Calculated properties

compound & symmetry & case & method & remark & maximum zone-center phonon frequency (no LO-TO splitting) [cm⁻¹] \\
\hline
Cu2Ni2AsP & P4mm & - & PET-OMat-S (machine-learned potential) & without LO-TO splitting & 343 \\
InTe & Fm-3m & +4.5% shear strain between [001] and [110] & DFT-r2SCAN & without LO-TO splitting & 84 \\
AsVO$_{4}$ & I4$_{1}$/amd & - & PET-OMAD-S (machine-learned potential) & without LO-TO splitting & 863 \\
Sr$_{4}$La$_{2}$AlInO$_{2}$ & I4/mmm & cell parameters taken from Ca$_{4}$La$_{2}$AlInO$_{2}$ & MACE-MPA-0 (machine-learned potential) & without LO-TO splitting & 374 \\
Pt$_{4}$Ni$_{6}$LiAu & I4/mmm & - & MACE-MPA-0 (machine-learned potential) & without LO-TO splitting & 378 \\
YRhCuSi2 & I-4m2 & - & DFT-PBEsol & without LO-TO splitting & 427 \\
Zr$_{4}$Fe$_{2}$Pd$_{2}$Bi$_{3}$Sb & C2 & - & DFT-PBEsol & without LO-TO splitting & 242 \\
Y2AgSi & Fm-3m & - & DFT (LDA) & without LO-TO splitting & 233 \\